{"formula": "pair of neutral Mn and As atoms in vacuum", "case": "lowest electronic state found, classical scattering, repulsive part of the potential, vs. center-of-mass energy", "xc": "scalar-relativistic MP2", "remark": "not checked against measurements; less sure, as one determinant describes the pair poorly", "cross section for momentum transfer at an energy of 100 eV [Å²]": 3.73, "cross section for momentum transfer at an energy of 300 eV [Å²]": 2.31, "cross section for momentum transfer at an energy of 1000 eV [Å²]": 1.19}